Calculated properties

According to HSE06, a sheet of YFeF6 in C2/m (2 layers) has a calculated band gap of 5.11 eV.
According to HSE06, a slab cut parallel to the (100) plane of ordered Sc0.2In0.8N (about 7 Å thick ({310} on the underlying cubic axes), with Al for the outermost In) has a calculated band gap of 1.05 eV.
According to N12-SX, a sheet of CoTeBr in C2/m (1 layer) has a calculated band gap of 1.95 eV.
According to HISS+SOC, Ta3W2Ru in P4/mmm has a calculated band gap of 0.00 eV.
At the HISS level, GdNiAl in P-62m shows a calculated band gap of 0.00 eV.
According to r2SCAN, the (100) surface of Co3Pt4Ni2 in C2/m (7.8 Å film) has a calculated band gap of 0.00 eV.
According to HISS, the (311) surface plane of Cu3Au-type MnNi3 (5.3 Å film) has a calculated band gap of 0.00 eV. When bulk MnNi3 (ordered fcc, Pm-3m) is measured, the band gap is 0 eV (metallic, no gap).
According to r2SCAN, the (10-10) surface of Ca6AuSb2 in P-62m (21.3 Å film) has a calculated band gap of 0.00 eV.
At the HSE06 level, RbK5AsBi in P-6m2 shows a calculated band gap of 0.32 eV.
At the PBEsol level, Mg4LaCePtCu in Amm2 shows a calculated band gap of 0.00 eV.
According to HSE06, LuIrAl in P-62m has a calculated band gap of 0.00 eV.
According to HSE06, the (010) surface plane of Ag5Cu in Cm (7.1 Å film) has a calculated band gap of 0.00 eV.